Simulation summary

Calculations on p-type transport in Cs$_3$Mg$_2$Cl$_7$ (space group I4/mmm) with HSE06 with spin–orbit coupling (remark: The holes are so heavy that they may hop rather than move in bands, which the calculation assumes) yield a thermopower at 300 K for a doping level of 1e+18 cm⁻³ of 780 μV/K, a thermopower at 300 K for a doping level of 1e+19 cm⁻³ of 581 μV/K, a thermopower at 300 K for a doping level of 1e+20 cm⁻³ of 383 μV/K and a thermopower at 300 K for a doping level of 1e+21 cm⁻³ of 181 μV/K.
With r²SCAN and r²SCAN+rVV10, we obtain for Tl$_2$CdSnTe$_4$ (space group I-42m) (remark: signs depend on the cell's orientation) a Pockels coefficient r$_{41}$ of 4.79 pm/V and a Pockels coefficient r$_{63}$ of 2.42 pm/V.
With r2SCAN, we obtain for Ba3(PO4)2 (space group R-3m) (at 600 K) a phonon frequency below which 50% of the heat is carried for a grain size of 100 nm of 56 1/cm and a phonon frequency below which 90% of the heat is carried for a grain size of 100 nm of 244 1/cm.
With r2SCAN, we obtain for CaV$_2$O$_6$ (space group C2/c) an average self-force constant of Ca of 128 N/m, an average self-force constant of V of 783 N/m and an average self-force constant of O of 257 N/m.
With r2SCAN, we obtain for Na4Ga3Ge3O12Cl (space group P-43n) an average self-force constant of Na of 56 N/m, an average self-force constant of Ga of 394 N/m, an average self-force constant of Ge of 611 N/m, an average self-force constant of O of 279 N/m and an average self-force constant of Cl of 42 N/m.
With r2SCAN, we obtain for Be$_2$Ge$_2$As$_3$P (space group C2) a minimum Be–P interatomic distance of 2.18 Å, a minimum Be–As interatomic distance of 2.25 Å and a minimum Ge–P interatomic distance of 2.35 Å.
Calculations on Sc$_2$MgIr$_4$Ga (space group P4/mmm) with PBEsol with spin–orbit coupling yield a dimensionless electron–phonon coupling (EPC) strength λ of 0.15, a relative contribution of the three lowest phonon branches to λ of 26 %, a superconducting critical temperature T$_c$ of 0.00 K, a T$_c$ (anisotropic) of 0.00 K, an electronic heat capacity coefficient renormalised by electron-phonon coupling of 6.8 mJ/(K² mol of formula units) and a N_↑(E$_F$) + N_↓(E$_F$) of 0.31 per eV per atom.
Calculations on monoclinic ScOF (space group P2$_1$/c) (at a temperature of 600 K) with r2SCAN yield a lattice heat conductivity of 4.3 W m-1 K-1, an isotopically pure lattice thermal conductivity of 4.3 W m-1 K-1, a lattice thermal conductivity at a grain size of 100 nm of 3.9 W m-1 K-1, a phonon thermal diffusivity of 1.3 mm²/s, a C$_V$/V of 3.39 MJ/(m³ K) and a heat-capacity-weighted anharmonic linewidth (% of frequency) of 4.3.
Calculations on Ba3CaO4 (space group Amm2) with r2SCAN yield a V/N of 20.1 Å³/atom.
Calculations on Li2CaHfF8 (space group I-4) with r2SCAN (remark: signs depend on the cell's orientation) yield a second-order non-linear optical coefficient d31 of -0.16 pm/V and a second-order non-linear optical coefficient d14 of -0.06 pm/V.
With r²SCAN+U, we obtain for LiCrSi$_2$O$_6$ (space group C2/c) a magnetic moment of 0.00 μB/atom.
Calculations on electrons in AgMgVO4 (space group Pnma) with r²SCAN with spin–orbit coupling yield a thermopower at 900 K for a doping level of 1e+18 cm⁻³ of -852 μV/K, a thermopower at 900 K for a doping level of 1e+19 cm⁻³ of -654 μV/K, a thermopower at 900 K for a doping level of 1e+20 cm⁻³ of -456 μV/K and a thermopower at 900 K for a doping level of 1e+21 cm⁻³ of -261 μV/K.
With r²SCAN+U and HSE06, we obtain for ZnMo$_2$O$_4$ (space group Fd-3m) a highest polar longitudinal optical phonon frequency of 625 1/cm.
Calculations on TiRhAs (space group Pnma) with r²SCAN with spin–orbit coupling (remark: The undoped crystal's own electrons and holes change the coefficient by 10 μV/K or more up to 10²¹ per cm³ at 300 K, up to 10²¹ at 600 K and up to 10²¹ at 900 K, and the second set's often at heavier doping and lower temperature too. Those values hang on the overlap, and on giving electrons and holes the same relaxation time. r2SCAN can close a real gap. HSE06 gives these bands no gap) yield an intrinsic σ/τ along c at 300 K of 19 ×10¹⁸ per Ω m s, an intrinsic σ/τ along c at 600 K of 24 ×10¹⁸ per Ω m s and an intrinsic σ/τ along c at 900 K of 28 ×10¹⁸ per Ω m s.
With HSE06, we obtain for NdPdAs (space group P6$_3$/mmc) a relaxation-time-normalized electrical conductivity of the undoped crystal at 300 K of 70 ×10¹⁸ per Ω m s, a relaxation-time-normalized electrical conductivity of the undoped crystal at 600 K of 75 ×10¹⁸ per Ω m s and a relaxation-time-normalized electrical conductivity of the undoped crystal at 900 K of 83 ×10¹⁸ per Ω m s.
Calculations on Ca$_5$P$_3$F (space group P6$_3$/mcm) with HSE06 with spin–orbit coupling yield an intrinsic carrier density at 900 K of 1.7e+16 per cm³.
Calculations on n-type conduction in Aurivillius-phase SrBi$_2$Ta$_2$O$_9$ (space group Cmc2$_1$) with r²SCAN with spin–orbit coupling yield a thermopower at 900 K for a doping level of 1e+18 cm⁻³ of -624 μV/K, a thermopower at 900 K for a doping level of 1e+19 cm⁻³ of -426 μV/K, a thermopower at 900 K for a doping level of 1e+20 cm⁻³ of -233 μV/K and a thermopower at 900 K for a doping level of 1e+21 cm⁻³ of -84 μV/K.
As measured, CaSO4·2H2O (C2/c) has a refractive index of 1.52 (gypsum, at 589 nm, single value) and a size of the birefringence of 0.01 (gypsum, at 589 nm). Calculations on CaSO4·2H2O (space group C2/c) with r²SCAN and r²SCAN+rVV10 (remark: has imaginary modes) yield an optical permittivity ε$_{opt}$ of 2.41, an index of refraction of 1.55, a double refraction of 0.015, an electronic zero-frequency reflectivity R(0) of 0.047, an α$_e$ of 9.14 Å³ per formula unit and a highest polar longitudinal optical phonon frequency of 3715 1/cm.
With r²SCAN+U, we obtain for spinel MgCr$_2$O$_4$ (at a temperature of 300 K) a phonon frequency below which 50% of the heat is carried of 91 1/cm and a phonon frequency below which 90% of the heat is carried of 213 1/cm.
With r²SCAN with spin–orbit coupling, we obtain for n-type conduction in Tm$_2$NiAs$_2$ (space group P6$_3$/mmc) (remark: The undoped crystal's own electrons and holes change the coefficient by 10 μV/K or more up to 10²¹ per cm³ at 300 K, up to 10²¹ at 600 K and up to 10²¹ at 900 K, and the second set's often at heavier doping and lower temperature too. Those values hang on the overlap, and on giving electrons and holes the same relaxation time. r2SCAN can close a real gap. In the DFT code and without spin-orbit coupling, HSE06 gives these bands no gap) a thermopower at 600 K for a doping level of 1e+18 cm⁻³ of -19 μV/K, a thermopower at 600 K for a doping level of 1e+19 cm⁻³ of -19 μV/K, a thermopower at 600 K for a doping level of 1e+20 cm⁻³ of -21 μV/K and a thermopower at 600 K for a doping level of 1e+21 cm⁻³ of -29 μV/K.
With r²SCAN+U, we obtain for MnAlCrO$_4$ (space group Imma) a largest phonon frequency in the Brillouin zone of 739 1/cm, a highest zone-center longitudinal optical phonon frequency of 735 1/cm, an average phonon frequency of 418 1/cm, a Debye temperature from the mean phonon frequency of 802 K, a widest phononic band gap of 0 1/cm and a ZPE of 77.8 meV/atom.
Calculations on brownmillerite Ca$_2$Fe$_2$O$_5$ with r²SCAN+U and HSE06 yield an optical permittivity ε$_{opt}$ of 4.33, a lattice contribution to the static dielectric constant of 12.2, an index of refraction of 2.08, a double refraction of 0.054, an electronic zero-frequency reflectivity R(0) of 0.123 and an α$_e$ of 14.1 Å³ per formula unit.
With r2SCAN, we obtain for Cs$_2$Mo$_3$O$_9$(TeO$_3$) (space group P6$_3$) an elastic modulus c$_{11}$ of 112 GPa, an elastic modulus c$_{12}$ of 44.6 GPa, an elastic modulus c$_{13}$ of 28.9 GPa, an elastic modulus c$_{33}$ of 47.4 GPa and an elastic modulus c$_{44}$ of 16.5 GPa.
With r2SCAN, we obtain for HfZrTiPd$_4$As$_4$ (space group Pm) a V/N of 17.6 Å³/atom.